formula, space group, case, theory, remark, result
PtPdCsSe3, C2/m, -, r2SCAN+rVV10, -, negative of the reaction energy for O2 uptake 2.96 eV per molecule; first-step O2 uptake by mass 4.8 %
CsNaTiS3, Cmcm, -, r2SCAN+rVV10, the crystal is unstable, negative of the reaction energy for O2 uptake 5.44 eV per molecule
K2GeSe3, P-1, -, r2SCAN+rVV10, -, negative of the reaction energy for O2 uptake 4.60 eV per molecule; first-step O2 uptake by mass 2.3 %
VAgK2S4, Fddd, -, r2SCAN+rVV10, -, negative of the reaction energy for O2 uptake 4.73 eV per molecule; first-step O2 uptake by mass 25.2 %
Au3K2RbSb2, R-3m, -, r2SCAN+rVV10, -, negative of the reaction energy for O2 uptake 5.40 eV per molecule; first-step O2 uptake by mass 4.0 %
half-Heusler PtGdSb, -, -, DFT (r2SCAN), -, negative of the reaction energy for O2 uptake 8.50 eV per molecule; first-step O2 uptake by mass 4.2 %
CoAsS3, Pnma, -, r2SCAN+rVV10, the crystal is unstable, negative of the reaction energy for O2 uptake 4.78 eV per molecule
CZTS, I-4, -, DFT (r2SCAN), the crystal is unstable, negative of the reaction energy for O2 uptake 5.23 eV per molecule
Cs2AgNbS4, Fddd, -, r2SCAN+rVV10, the crystal is unstable, negative of the reaction energy for O2 uptake 4.89 eV per molecule
Zn2SrP2, P-3m1, -, DFT (r2SCAN), -, negative of the reaction energy for O2 uptake 7.83 eV per molecule; first-step O2 uptake by mass 15.2 %
AlCsTe3, P21/c, -, r2SCAN+rVV10, the crystal is unstable, negative of the reaction energy for O2 uptake 9.15 eV per molecule
AgDySb2, P4/nmm, -, DFT (r2SCAN), -, negative of the reaction energy for O2 uptake 9.49 eV per molecule; first-step O2 uptake by mass 3.1 %
Bi2PbSe4, R-3m, -, r2SCAN+rVV10, -, negative of the reaction energy for O2 uptake 3.39 eV per molecule; first-step O2 uptake by mass 3.4 %
Nb2Rb2P2S11, P21/m, -, r2SCAN+rVV10, -, negative of the reaction energy for O2 uptake 5.85 eV per molecule; first-step O2 uptake by mass 4.1 %
CsHg2Se3, C2, -, r2SCAN+rVV10, the crystal is unstable, negative of the reaction energy for O2 uptake 5.18 eV per molecule
IrPS, P213, -, r2SCAN+rVV10, the crystal is unstable, negative of the reaction energy for O2 uptake 4.62 eV per molecule
CuCsTe4, Pnnm, -, r2SCAN+rVV10, the crystal is unstable, negative of the reaction energy for O2 uptake 3.65 eV per molecule
ErPdPt2, P4/mmm, -, DFT (r2SCAN), -, negative of the reaction energy for O2 uptake 7.94 eV per molecule; first-step O2 uptake by mass 1.2 %
SrTiN2, P4/nmm, -, DFT (r2SCAN), -, negative of the reaction energy for O2 uptake 7.23 eV per molecule; first-step O2 uptake by mass 22.8 %
Ga3RbS5, I212121, "species: O2, start: crystal", DFT (PBE), the crystal is unstable, negative of the reaction energy for O2 uptake 3.87 eV per molecule
InRbS2, I4/mcm, -, r2SCAN+rVV10, the crystal is unstable, negative of the reaction energy for O2 uptake 4.78 eV per molecule
Hg2Mg, Pnma, -, DFT (r2SCAN), -, negative of the reaction energy for O2 uptake 10.99 eV per molecule; first-step O2 uptake by mass 3.8 %
KAs2Te, C2/c, -, r2SCAN+rVV10, -, negative of the reaction energy for O2 uptake 4.91 eV per molecule; first-step O2 uptake by mass 3.4 %
Bi2NiEr2, R3m, -, DFT (r2SCAN), the crystal is unstable, negative of the reaction energy for O2 uptake 11.05 eV per molecule
WMoTe4, P-6m2, -, DFT (r2SCAN), the crystal is unstable, negative of the reaction energy for O2 uptake 6.13 eV per molecule
Cd2SrAs2, P-3m1, -, r2SCAN+rVV10, -, negative of the reaction energy for O2 uptake 5.84 eV per molecule; first-step O2 uptake by mass 9.2 %
SnBi4Te7, P-3m1, -, r2SCAN+rVV10, -, negative of the reaction energy for O2 uptake 5.25 eV per molecule; first-step O2 uptake by mass 1.7 %
SnHfS3, Pnma, -, r2SCAN+rVV10, -, negative of the reaction energy for O2 uptake 7.21 eV per molecule; first-step O2 uptake by mass 4.1 %
AuAgTe4, P2/c, -, DFT (r2SCAN), -, negative of the reaction energy for O2 uptake 3.18 eV per molecule; first-step O2 uptake by mass 9.8 %
chalcopyrite copper gallium sulfide, I-42d, -, DFT (r2SCAN), -, negative of the reaction energy for O2 uptake 4.04 eV per molecule; first-step O2 uptake by mass 6.1 %
chalcopyrite copper gallium diselenide, I-42d, species: O2, DFT (r2SCAN), -, negative of the reaction energy for O2 uptake 4.48 eV per molecule; first-step O2 uptake by mass 4.1 %
SnHgTl2S4, I-42m, -, DFT (r2SCAN), the crystal is unstable, negative of the reaction energy for O2 uptake 4.10 eV per molecule